Computed values

initially unpassivated copper (110) surface with nitrogen adsorbed to an areal density of 2.8 atoms/nm², reaction 1/2 N2(g) → N(surface), 0.72 nm² supercell / r2SCAN+rVV10 (remark: this method missed its lab check) / mean reaction energy (from zero up to this coverage) 0.60 eV / mean reaction energy (from 1.4 per nm² up to this coverage) 0.44 eV
aqueous conversion of [Pb(HO2)(H2O2)(OH)(H2O)] (seesaw, singlet, ligand bound by 1 O and 1 OH, protonated at O ×2 and coordinated O) to [Pb(HO2)2(H2O)] (trigonal pyramidal, singlet, ligand bound by 2 O, protonated at O ×2), balanced by liquid water; ligand, in any protonation state: peroxide / ωB97M-V/SMD//B3LYP-D4 with 12 explicit outer waters and a learned potential's vibrations (remark: not checked against measurements; unsure by about 10 kJ/mol) / standard Gibbs energy change at 25 °C 11.0 kJ/mol
isolated system of one neutral chlorine atom and one neutral lead atom, unrestricted formalism, lowest electronic state obtained / scalar-relativistic r2SCAN / expectation value of S² (1.3 Å apart) 0.76 / expectation value of S² (1.4 Å apart) 0.76 / expectation value of S² (1.5 Å apart) 0.76 / expectation value of S² (1.6 Å apart) 0.76 / expectation value of S² (1.8 Å apart) 0.75 / expectation value of S² (2 Å apart) 0.75
clean W(100), one impact of a neutral 15 eV He atom, normal incidence, impact parameters 1.86 and 1.99 Å to two top-layer W atoms, slab at 0 K, depth measured from the topmost host atom, positive inward / r2SCAN molecular dynamics (remark: one trajectory, not a mean) / depth of the projectile (at 58.9 fs) -3.54 Å
TiN(001)–amorphous Al$_{2}$O$_{3}$–TiN(001) junction with O added at an areal density of 5.2 nm⁻², La on Al's site (3.6 Å into the amorphous Al2O3 from the electrode's outer plane; nearest its centre are La at 0.0 Å, O at 2.3 Å and O at 2.4 Å) in a stack / PBEsol on r2SCAN geometries (remark: atoms' shifts narrowly missed their lab check; one small model of the interface; the stack has a lower, rebuilt form; includes a wider rearrangement of the stack; atoms move off their sites) / initial-state O 1s binding-energy shift caused by the defect (one atom 2.7 Å from the defect's centre, the higher in value of 2 sorts there) 1.06 eV / initial-state Al 2p binding-energy shift caused by the defect (mean over 2 atoms 3.3 Å from the defect's centre, the lower in value of 2 sorts there) 0.17 eV / initial-state Al 2p binding-energy shift caused by the defect (one atom 3.3 Å from the defect's centre, the higher in value of 2 sorts there) 0.57 eV / initial-state O 1s binding-energy shift caused by the defect (one atom 3.3 Å from the defect's centre) 0.36 eV / initial-state Al 2p binding-energy shift caused by the defect (one atom 3.4 Å from the defect's centre, the lower in value of 2 sorts there) 0.00 eV / initial-state Al 2p binding-energy shift caused by the defect (one atom 3.4 Å from the defect's centre, the higher in value of 2 sorts there) 0.25 eV
gas-phase reaction Hf(iPr)4 → Hf(iPr)3 + iPr / CCSD(T)//PBE0-D3(BJ) (remark: not checked against measurements) / bond dissociation enthalpy at 298 K 311.5 kJ/mol
a 5-layer stack of MoS2 in AbA CaC AbA BcB CbC stacking, sites lettered from the bottom, anions in capitals / r2SCAN+rVV10 (remark: not checked against measurements) / conduction band minimum relative to the vacuum above (at K) -4.500 eV / share of the conduction band minimum on layer 1 from the bottom 0.00 % / share of the conduction band minimum on layer 2 from the bottom 100 % / share of the conduction band minimum on layer 3 from the bottom 0.00 % / share of the conduction band minimum on layer 4 from the bottom 0.00 % / share of the conduction band minimum on layer 5 from the bottom 0.00 %
gaseous ZnF(OH), name: fluoro(hydroxo)zinc / ωB97X-D3(BJ) / Zn-F distance 1.744 Å / Zn-O distance 1.762 Å / F-Zn-O angle 176 degrees